Simulation summary

crystal & symmetry & system & theory & remark & magnetic moment per atom [Bohr magnetons per atom] & experimental value \\
\hline
ordered Co$_{2}$NiAl$_{1.5}$In$_{1.5}$ & I4/mmm & - & HISS & - & 0.60 & - \\
CeTaSbO & P4/nmm & - & r2SCAN & doubtful: the cell isn't fully relaxed & 0.18 & - \\
Re$_{3}$FeB$_{4}$ & Pm & - & BEEF-vdW & - & 0.24 & - \\
MnAlF$_{5}$ & Immm & +0.8% (100) biaxial strain & HSE06 & - & 0.71 & - \\
Co$_{9}$NiIr$_{2}$ & P$\bar{6}$2m & - & HSE06 & doubtful: the run may have ended in a false, metastable or unconverged electronic or spin state & 1.65 & - \\
Lu$_{2}$Mn$_{3}$NiGa$_{4}$ & C222 & - & LDA & not the ground state & 0.67 & - \\
SrMoF$_{6}$ & P312 & -0.8% (11$\bar{2}$0) biaxial strain & N12-SX & - & 0.25 & - \\
YMnSi & P4/nmm & - & HSEsol & - & 1.15 & - \\
L21 MnCo$_{2}$Si & - & +4.5% (110) biaxial strain & v2-sregTM & - & 1.25 & unstrained MnCo2Si (Fm-3m): saturation moment per atom 1.27 μB (ground state) \\
CoNi$_{2}$ & I4/mmm & - & PBEsol & - & 0.99 & - \\
Fe$_{3}$Cu$_{4}$Ga & P4/mmm & - & optB86b-vdW+SOC & - & 0.88 & - \\
L12 MnNi$_{3}$ & - & uniaxial [001] strain of -2% & LDA & - & 1.06 & unstrained MnNi3 (Cu3Au type, Pm-3m): saturation moment per atom 1.1 μB (0 K, ordered) \\
Lu2Mn3NiSi4 & C222 & - & r2SCAN & - & 0.75 & - \\
SrMn2Sb2 & P-3m1 & - & AM05 & not the ground state & 1.36 & - \\
PtMn & Pm-3m & - & LDA & not the ground state & 2.15 & - \\
RuAuBi2O6 & R3 & - & AM05 & - & 0.00 & - \\
MnPd$_{2}$ & C2/m & - & LDA & not the ground state & 1.48 & - \\
β-titanium tribromide & P6$_{3}$/mcm & under an applied pressure of 2 GPa & rVV10 & doubtful: the k-mesh, or the interpolation on it, may be too coarse & 0.04 & - \\
zinc-blende manganese telluride & - & - & LDA & - & 2.44 & - \\
Co$_{2}$FeAl & P4/mmm & - & PBEsol & - & 1.20 & Co2FeAl (Fm-3m): saturation moment per atom 1.32 μB (low temperature compared to Tc, SQUID magnetometry) \\
Fe$_{2}$NiSn & F$\bar{4}$3m & - & PBEsol & - & 1.26 & - \\
Fe$_{4}$PdPt$_{3}$ & I4/mmm & - & r2SCAN & - & 1.78 & - \\
TaMnCrS6 & Cm & - & r²SCAN+rVV10 & - & 0.67 & - \\
K$_{2}$FeGeTe$_{4}$ & I$\bar{4}$2m & uniaxially strained by +1% along [001], zero transverse strain & WC & - & 0.50 & - \\